Computed values

SCAN predicts that the (110) surface of orthorhombic CdAs2 (Pna21, #33) (9.9 Å film) has a theoretical lowest direct bandgap of 1.229 eV. r²SCAN+rVV10 predicts that the (100) surface of orthorhombic Bi2Co2TaSc (Pmn21, #31) (8.6 Å film) has a theoretical lowest direct bandgap of 0.263 eV. GW (G₀W₀@r²SCAN) predicts that an atomically thin sheet of rhombohedral ZrSnO3 (R-3, #148) (2 layers) has a theoretical lowest direct bandgap of 5.146 eV. DFT (PBEsol) predicts that the (11-20) surface of hexagonal Ga2CuInO4 (P-6m2, #187) (4.5 Å film) has a theoretical lowest direct bandgap of 0.459 eV.